Calculations on Mn segregated at the Σ7 (321)[-111] symmetric tilt grain boundary in fcc Rh (optimal segregation site, A = 0.81 nm² per solute atom) with r2SCAN yield a distance from the Mn solute to the nearest Rh atom of 2.67 angstrom, a q_Bader of the Mn solute of 0.91 e, a m_Hirshfeld of the Mn solute of 3.72 Bohr magnetons and a manganese solute atomic volume from Voronoi analysis of 13.9 Å3. With rev-vdW-DF2//r2SCAN+rVV10, we obtain for (cyclopentadienyl)trimethoxohafnium adsorbed on clean (0001) facet of Ru (cell footprint 1.01 nm²) (remark: this method missed its lab check on desorption) an adsorption energy for molecular (undissociated) adsorption, negative if favorable of -2.38 eV. With ωB97M-V without VV10//ωB97X-D3(BJ), we obtain for gaseous nPrOH (name: 1-propanol) a permanent dipole moment (PDM) of 1.51 D and a mean electronic polarisability at zero frequency of 6.75 Å3. Calculations on CH2NCH(ads) → CH2(ads) + HCN(ads) on mixed-terminated (Hf/N) HfN(100) with harmonic transition-state theory on r2SCAN+rVV10//rev-vdW-DF2 (remark: the same calculation in rev-vdW-DF2 missed its lab check on barriers; the program warned about an electronic state) yield a log10 of the forward rate constant in s⁻¹ at 200 °C of 6.2, a log10 of the forward rate constant in s⁻¹ at 300 °C of 7.4, a log10 of the forward rate constant in s⁻¹ at 400 °C of 8.3 and a 300 °C reverse rate constant per site at unit coverages, log10(k/s⁻¹) of 2.7. With transition-state theory on rev-vdW-DF2//r2SCAN+rVV10, we obtain for the reaction PH2* → PH* + H* (decomposition of an adsorbed fragment; the group's H moves to a surface Si atom that is two bonds from its site, and its P atom bonds to a surface Ge atom that is two bonds from its site) at the two atoms of one dimer (Si-PH2 and Si-H) on otherwise clean Si(001)-2×1, with one Ge atom in the nearest like top site that isn't bonded to the site (2.36 nm² cell) (remark: r2SCAN+rVV10 missed its lab check on barriers; a bare dimer is flat rather than buckled in some state; a spin crossing wasn't calculated) a log10 of the rate coefficient for crossing the barrier, in s⁻¹, at 400 °C of 5.9, a log10 of the rate coefficient for crossing the barrier, in s⁻¹, at 600 °C of 7.5, a log10 of the rate coefficient for crossing the barrier, in s⁻¹, at 800 °C of 8.4 and a log10 of the rate coefficient for crossing the barrier, in s⁻¹, at 1000 °C of 9.1. With one-shot HSE06 on r2SCAN+rVV10 orbitals and geometries, we obtain for a free-standing (100) slab of polar orthorhombic (Pca21) HfO2 with 2 cation layers (top and bottom surfaces each losing 2 O per 25 Å² cell and gaining 2 F per O lost, polar direction c) (remark: not checked against measurements) a surface formation energy (mean of both faces, relative to the crystal and free HF and H2O at 0 K) of -1.1 J m-2, a total energy referenced to the monoclinic (P21/c) bulk crystal and isolated HF and H2O at T = 0 K of -775.6 meV per cation and a total energy of the corresponding bulk phase relative to the bulk m-phase (P21/c) of 71.9 meV per cation. With r2SCAN, we obtain for vanadium substituting for Ga in GaN a Q_Bader(V), q = +2 of 2.03 e, a Q_Bader(V), q = +1 of 1.89 e and a Q_Bader(V), q = 0 of 1.69 e. Calculations on the etch step (*O)3Ti(OH) + HF(g) → (*O)3TiF + H2O(g) (HF replacing OH; Ti in place of the reacting Si atom) on low-cristobalite SiO2(101) carrying 4.9 single silanol (≡Si–OH) sites per nm² (computational cell spanning 1.63 nm² in the surface plane) with HSE06-D3(BJ)//r2SCAN+rVV10 (remark: r2SCAN+rVV10 missed its lab check on barriers; a higher saddle may lie on the way; the saddle covers only a later part of the step) yield an E_act (measured from the beginning of the reaction pathway) of 0.08 eV, an energy of the transition state with respect to the infinitely separated reactants of -0.88 eV and an overall Ea (max. rise from any state to a later one, incl. desorption) of 0.68 eV. With harmonic transition-state theory on rev-vdW-DF2, we obtain for the conversion of adsorbed ScI3 and adsorbed AlCl2 into adsorbed AlCl2I and adsorbed ScI2 on Al/Sc-terminated Al3Sc(111) (remark: this method missed its lab check on barriers; the barrier may be too low, as DFT didn't follow the whole path) a 300 °C reverse rate constant per site at unit coverages, log10(k/s⁻¹) of 13.1. Calculations on TlS (#166) (r2SCAN-relaxed structure) with PBEsol (remark: without dispersion, so weakly bound layers or chains may lie too far apart; it has a gap, or nearly one, in some functional, so may be no metal) yield a ρλ along the a axis at constant λ of 217 ×10⁻¹⁶ Ω m², a ρ₀λ product along c (constant mean free path approximation) of 72.2 ×10⁻¹⁶ Ω m² and a product of bulk resistivity and electron mean free path ρ0λ (constant λ, conductivity averaged over directions) of 130 ×10⁻¹⁶ Ω m². With B2GP-PLYP-D3(BJ)//ωB97X-D3(BJ), we obtain for dissociative electron attachment to gas-phase POBr2 yielding Br⁻ and POBr (remark: not checked against measurements) a thermodynamic threshold energy at 0 K of -2.17 eV. Calculations on LaNiSb (#194) (r2SCAN-relaxed structure) with LAK yield a Fermi velocity averaged over the Fermi surface of 4.01 ×10⁵ m/s. With PBE0-D3(BJ), we obtain for the gas-phase reaction cyclo[C(CH(CH3)2)CH2CH2C(CH3)CHCH] → cyclo[C(C(CH3)2)CH2CHC(CH3)CHCH] + H2 (remark: the same calculation in ωB97M-V missed its lab check on main-group barriers) an Eyring activation enthalpy at 298 K (single step) of 422.5 kJ/mol and a transition-state entropy relative to reactants at 298 K and 1 bar, one step of -1 J/(mol K). Calculations on substitutional Be in diamond (C) (μ_tot(q = +1) = 3 μB, μ_tot(q = 0) = 2 μB) with DD-r2SCAN (remark: the spin is unsure; such values missed their lab check) yield a Franck–Condon shift dFC in charge state +1, from the geometry of charge state 0 of 0.24 eV, a SHR in charge state +1, from the geometry of charge state 0 of 2.3, an effective harmonic phonon energy of the q = +1 potential energy curve in the +1/0 configuration coordinate diagram of 103 meV, a Franck–Condon shift dFC in charge state 0, from the geometry of charge state +1 of 0.31 eV, a SHR in charge state 0, from the geometry of charge state +1 of 2.4 and an effective harmonic phonon energy of the q = 0 potential energy curve in the +1/0 configuration coordinate diagram of 127 meV. With ωB97M-V/C-PCM//B3LYP-D4, we obtain for OH⁻-mediated Si–N bond scission in the SiCN model cluster Si(OH)3-N(CH3)2 in water (associative pathway, 3 additional explicit waters, etchant concentration 1 mol/L) (remark: this method missed its lab check; the change with temperature is unreliable; ωB97M-V's Si-N barriers are far below those from measured etch rates) a log10 of the Eyring rate constant per bond (s⁻¹) at 80 °C and 1 M etchant of 4.8. Calculations on a freestanding NW (wire axis ∥ [111], D = 0.57 nm) of IrAl (#221) (10-atom Al5Ir5 repeat unit) with r2SCAN (remark: this method missed its lab check on elements' work functions; counted from a Fermi level inside its gap) yield a work function Φ of 4.76 eV. Calculations on the aqueous half-reaction [Ru(NH3)6]³⁺ + e⁻ ⇌ [Ru(NH3)6]²⁺ with r2SCAN-D4/SMD//B3LYP-D4 with 12 explicit outer waters (remark: the method's mean absolute error on like measurements is 0.30 V) yield a standard electrode potential relative to the standard hydrogen electrode (SHE) of -0.04 V. Calculations on the Σ9 (221)[1-10] symmetric tilt CSL boundary in a bicrystal of CsCl-type RuAl with boron in interstitial boundary sites (solute coverage 3.75 atoms/nm²) with PBEsol + Landauer transport (remark: the same calculation in r2SCAN missed its lab check on pure metals' clean boundaries; may not be converged) yield a ΔRA relative to the clean boundary of 0.287 fΩ m², a resistance-area product of 1.11 fΩ m², an average electron reflection coefficient of 60.4 % and a Landauer conductance divided by cross-sectional area of 0.5462 ×10¹⁵ S/m². With collision theory for hard spheres 5 Å across, we obtain for the gas-phase oxidative addition of HCl to Ir(acac) to give IrH(acac)Cl (acac: acetylacetonate) (remark: not checked against measurements; no saddle was found, and the real rate may be far lower; may be far slower at low pressure) an upper bound on log10(k∞/cm³ molecule⁻¹ s⁻¹) at 100 °C of -9.4, an upper bound on log10(k∞/cm³ molecule⁻¹ s⁻¹) at 200 °C of -9.4, an upper bound on log10(k∞/cm³ molecule⁻¹ s⁻¹) at 300 °C of -9.3 and an upper bound on log10(k∞/cm³ molecule⁻¹ s⁻¹) at 400 °C of -9.3. Calculations on the gas-phase dissociative electron attachment e⁻ + SnMe3(NEt2) → SnMe2(NEt2) + CH3⁻ with ωB97M-V//ωB97X-D3(BJ) (remark: not checked against measurements) yield a thermodynamic threshold energy at 0 K of 2.82 eV. Calculations on the B step (close-packed, with a triangular microfacet) on the N-ended (111) surface of TiN (Fm-3m) (unreconstructed, one layer high, from the vicinal (221) surface with terraces 8.6 Å wide, lowest-energy edge termination in PBEsol at midway chemical potentials, whose least coordinated atom is N with 3 neighbours, with 0.67 fewer N atoms per period than the crystal and its terraces would have) with RPBE on rescaled PBEsol geometries (remark: such dipoles came out smaller than the few measured ones) yield a dipole moment per step-edge period μ_step (positive for a work function decrease) of 1.559 D. Calculations on layered hexagonal (held flat) GaN with La on 8.33% of the cation sites (stress-free, one quasi-random Ga44La4N48 cell) with PBEsol (remark: the same calculation in HSE06 missed its lab check) yield a calculated E_gap (counting any defect levels) of 1.2 eV. With CCSD(T) with measured sublimation enthalpies and rev-vdW-DF2's formation energy of the solid, we obtain for the reaction Ta((CH3)3CN)(N(CH3)2)3(g) + 2 SiCl4(g) + 1/2 H2(g) → TaSi2(s) + CH3C(CH2)CH3(g) + 2 CH3NCH2(g) + 2 HCN(g) + 8 HCl(g) an enthalpy of reaction at 298 K of 11.24 eV. With r2SCAN ΔSCF on HSE06 geometries, we obtain for an O atom (bonded to 3 Hf at 2.02 to 2.40 Å; 3.8 Å from the defect's centre; 4.3 Å into the amorphous HfO2 from the interface) at a regular Hf atom (as a self-trapping site) (charge -1; spin moment 1 μB; 2.0 Å into the amorphous HfO2 from the interface) in a stack of amorphous HfO2/amorphous SiO2 heterostructure (remark: atoms' shifts narrowly missed their lab check; one small model of the interface; the mean of any spin-split line; includes a wider rearrangement of the stack) a change in the same atom's O 1s binding energy on introducing the defect of -0.22 eV. Calculations on an O atom (bonded to 3 In and 1 Ga; 3.72 Å from the defect) at interstitial H (charge -1; as a hydroxyl; nearest metals In at 2.5 Å, In at 2.7 Å, In at 2.7 Å, In at 2.7 Å and In at 2.8 Å) in a-In-Ga-O (cation ratio In:Ga = 3:1) with r2SCAN (remark: not checked against measurements; a learned potential made the glass; it may ionize in a larger cell; metals trap two of the electrons, and in HSE06 such forms are almost never as stable as charge +1; without the cell's charged background, about 0.2 eV higher per unit of positive charge; with the core hole its sign may differ) yield an O 1s XPS binding energy shift (initial-state approximation) referenced to the mean of all O sites in the defect-free film of 0.26 eV and an initial-state chemical shift of the O 1s XPS binding energy from the same atom's defect-free value of 0.00 eV. Calculations on the gas-phase dissociative ionization e⁻ + SiH2(thf) → SiH2 + THF⁺ + 2 e⁻ (thf: tetrahydrofuran) with B2GP-PLYP-D3(BJ)//ωB97X-D3(BJ) (remark: not checked against measurements) yield a thermodynamic threshold energy at 0 K of 10.29 eV. With r2SCAN+rVV10, we obtain for GaSe monolayer, free-standing, with one top-side Se point vacancy and one Ga atom (at the highest point of the minimum-energy path through the sheet) a height relative to the layer mid-plane (negative below) of -3.05 angstrom, a QTAIM charge of Ga of 0.52 e, a Hirshfeld magnetic moment of Ga of 0.10 Bohr magnetons, a spin moment of the whole cell (N↑ − N↓) of 1 Bohr magnetons, a shortest Ga–Se distance d_min of 2.28 angstrom and a nearest-neighbor Ga-Ga distance of 2.43 angstrom. With RPBE on r2SCAN+rVV10 geometries, we obtain for one Ni atom on free-standing monolayer 1H-MoSe2 with two Se vacancies, one in each face and as close as they can be (remark: not checked against measurements; the top is a crossing of two electronic states) a penetration barrier through the sheet from the landing site of 1.63 eV. Calculations on the gas-phase reaction ZnCl(OtBu) → ZnCl(OH) + Me2C=CH2 with PBE0-D3(BJ) yield a magnitude of the imaginary vibrational frequency at the first-order saddle point of 1628 cm-1, a length of the C-H bond being cleaved at the first-order saddle point of 1.306 angstrom, a length of the O-C bond being cleaved at the first-order saddle point of 2.022 angstrom and an O···H separation in the TS structure for the nascent bond of 1.317 angstrom. Calculations on vanadium substituting for Ge in cristobalite-like GeSe2 (#122) (each chemical potential set to the energy per atom of the pure element) with HSE06 (remark: a hybrid suits this metal reservoir poorly; not checked against measurements) yield a defect formation enthalpy with the Fermi energy at midgap of -1.20 eV, a favored charge state for the Fermi level at the gap center of -1 e, an E_f(q = +1, EF = E_VBM) of -1.12 eV, an E_f(q = 0, EF = E_VBM) of -1.04 eV, an E_f(q = -1, EF = E_VBM) of 0.03 eV and an E_f(q = -3, EF = E_VBM) of 4.78 eV. With rev-vdW-DF2, we obtain for the band of the Si-Cl stretch of Cl bonded to Si (one mode per cell) at the reacting site before the step SiH2Cl* → SiH* + HCl(g) (at two bonded surface atoms (Ge-SiH2Cl and Ge-H)) on otherwise H-covered Si(110) (1.3 nm² cell) a harmonic frequency of 506 cm-1. Calculations on an isolated B⁰–Cu⁰ atom pair (zero of energy at infinitely separated atoms, lowest electronic state obtained) with scalar-relativistic Hartree-Fock (remark: not checked against measurements) yield an interaction energy at a separation of 0.1 Å of 10240.6 eV, an interaction energy at a separation of 0.125 Å of 7124.5 eV, an interaction energy at a separation of 0.15 Å of 5174.2 eV, an interaction energy at a separation of 0.2 Å of 2942.5 eV, an interaction energy at a separation of 0.25 Å of 1803.6 eV and an interaction energy at a separation of 0.3 Å of 1179.5 eV.